Calculated properties

the transition state of the gas-phase protolysis IrF6 + (CH3)2NNH2 → Ir(CH3N(CH3)NH)F5 + HF, doublet path; ωB97X-D3(BJ); H-F distance (forming bond): 1.31 Å; MBO(H···F) for the bond being formed: 0.33
amorphous GeS₂ network, one CO2 molecule, at one cell's bottleneck, in a ring of 10 Ge and 10 S atoms, centred 2.76 Å from the nearest atom of the undisturbed glass, closest contact O to S 2.96 Å, at the transition state; r2SCAN+rVV10 (remark: a learned potential made the glass); q_Bader(molecule): -0.05 e; largest bond distance within the molecule: 1.171 Å; maximum atomic displacement of the glass: 0.30 Å; strain energy E_strain of the host glass: 0.09 eV
clean α-Al₂O₃(0001), surface Al atom (bonded to 3 O, and to N of the adsorbate; 0.3 Å above the adsorbate-free surface's top heavy atom) beside intact adsorbed MeNH2, adsorption density 0.73 nm⁻²; PBEsol ΔSCF on r2SCAN+rVV10 geometries; Al 2p3/2 chemical shift referenced to the substrate's own Al 2p3/2 line: -0.28 eV
monoclinic HfO2 (space group P21/c), S on O's site next to Ta on Hf's site, charge 0, spin 1/2, on the O site with 3 Hf at a mean 2.08 Å, about C1 symmetry, nucleus: Hf with 7 O at 2.04 to 2.23 Å, 3.49 Å from the atom with the most spin; r2SCAN on HSE06 geometries (remark: hardly checked against measurements for such a metal; the isotropic part lacks core polarization); isotropic hyperfine coupling constant of ¹⁷⁷Hf: 12.0 MHz; dipolar ¹⁷⁷Hf hyperfine coupling constant T (A∥ = a_iso + 2T): -0.42 MHz